## monoclinic Fe₈Al₂Si (space group C2/m)
DFT-PBEsol results
remark: without LO-TO splitting
maximum zone-center phonon frequency (no LO-TO splitting): 389 cm^-1

## rhombohedral InSbTe₂ (space group R3m)
DFT-PBEsol results
remark: without LO-TO splitting
maximum zone-center phonon frequency (no LO-TO splitting): 144 cm^-1

## monoclinic CsZnAs (space group C2/m)
PET-OMat-S (machine-learned potential) results
remark: without LO-TO splitting
maximum zone-center phonon frequency (no LO-TO splitting): 236 cm^-1

## trigonal V₂Ru (space group P3̄m1)
DFT-PBEsol results
remark: without LO-TO splitting
maximum zone-center phonon frequency (no LO-TO splitting): 297 cm^-1

## hexagonal GdCuGe (space group P6₃/mmc)
PET-OMat-S (machine-learned potential) results
remark: without LO-TO splitting
maximum zone-center phonon frequency (no LO-TO splitting): 227 cm^-1

## tetragonal ScNi₂Ge₃ (space group I4/mmm)
PET-OMat-S (machine-learned potential) results
remark: without LO-TO splitting
maximum zone-center phonon frequency (no LO-TO splitting): 317 cm^-1

## tetragonal Zr₂Co₂Au (space group P4/mbm)
SevenNet-l3i5 (machine-learned potential) results
remark: without LO-TO splitting
maximum zone-center phonon frequency (no LO-TO splitting): 235 cm^-1

## hexagonal Mg₂PdAl (space group P6₃/mmc)
EAM (force field) results
remark: without LO-TO splitting
maximum zone-center phonon frequency (no LO-TO splitting): 304 cm^-1

## tetragonal Sr₂SbBr (space group I4₁/amd)
DFT-PBEsol results
remark: without LO-TO splitting
maximum zone-center phonon frequency (no LO-TO splitting): 145 cm^-1

## rhombohedral W₆Ni₇ (space group R3̄m)
DFT-PBEsol results
remark: without LO-TO splitting
maximum zone-center phonon frequency (no LO-TO splitting): 402 cm^-1

## tetragonal Mg₂CdZn₂S₅ (space group I4̄m2)
MACE-MPA-0 (machine-learned potential) results
remark: without LO-TO splitting
maximum zone-center phonon frequency (no LO-TO splitting): 386 cm^-1

## CaSn4Se6 (space group Cmm2)
PET-OMat-S (machine-learned potential) results
remark: without LO-TO splitting
maximum zone-center phonon frequency (no LO-TO splitting): 189 cm^-1

## monoclinic Ag₂HgGeSSe₃ (space group Cm)
DFT-PBEsol results
remark: without LO-TO splitting
maximum zone-center phonon frequency (no LO-TO splitting): 339 cm^-1

## trigonal Mg₂Pd₃Sb (space group P3̄m1)
PET-OMat-S (machine-learned potential) results
remark: without LO-TO splitting
maximum zone-center phonon frequency (no LO-TO splitting): 257 cm^-1

## monoclinic Ca₂CrNbO₆ (space group P2₁/c)
DFT-PBEsol results
remark: not the ground state; without LO-TO splitting
maximum zone-center phonon frequency (no LO-TO splitting): 777 cm^-1

## monoclinic Hf₂Co₄Ga₃ (space group C2/m)
PET-OMat-S (machine-learned potential) results
remark: without LO-TO splitting
maximum zone-center phonon frequency (no LO-TO splitting): 259 cm^-1

## ScZrNi2 (space group Fm-3m)
SevenNet-l3i5 (machine-learned potential) results
remark: without LO-TO splitting
maximum zone-center phonon frequency (no LO-TO splitting): 205 cm^-1

## monoclinic Hf₂Nb₂C₃ (space group C2/m)
DFT-PBEsol results
remark: without LO-TO splitting
maximum zone-center phonon frequency (no LO-TO splitting): 686 cm^-1

## orthorhombic Ti₃VC₃ (space group Cmcm)
DFT-PBEsol results
remark: without LO-TO splitting
maximum zone-center phonon frequency (no LO-TO splitting): 706 cm^-1

## monoclinic La₅YSb₆ (space group C2/m)
PET-OMAD-S (machine-learned potential) results
remark: without LO-TO splitting
maximum zone-center phonon frequency (no LO-TO splitting): 134 cm^-1

## RbCoBiCl6 (space group P312)
DFT-PBEsol results
remark: without LO-TO splitting
maximum zone-center phonon frequency (no LO-TO splitting): 256 cm^-1

## monoclinic CoPt₃Ni₂ (space group C2/m)
EAM (force field) results
remark: without LO-TO splitting
maximum zone-center phonon frequency (no LO-TO splitting): 243 cm^-1

## Ca4Zn2Al (space group R-3m)
DFT-PBEsol results
remark: without LO-TO splitting
maximum zone-center phonon frequency (no LO-TO splitting): 227 cm^-1

## monoclinic InRhBr₆ (space group C2)
MACE-MPA-0+D3(BJ) (machine-learned potential) results
remark: without LO-TO splitting
maximum zone-center phonon frequency (no LO-TO splitting): 241 cm^-1